{"formula": "orthorhombic Cu₂CdO₂", "sg": "C222, no. 21", "xc": "r2SCAN, averaged at 300 K", "average hole effective mass [m0]": 0.587}
{"formula": "cubic Cu₆SnWSe₈", "sg": "F-43m, no. 216", "xc": "r2SCAN, averaged at 300 K", "average hole effective mass [m0]": 0.95}
{"formula": "RbH", "sg": "Pm-3m", "xc": "r2SCAN+rVV10, averaged at 300 K", "average hole effective mass [m0]": 0.55}
{"formula": "orthorhombic CsSnI₂Cl", "sg": "Pnma, no. 62", "xc": "r2SCAN+rVV10, averaged at 300 K", "average hole effective mass [m0]": 0.92}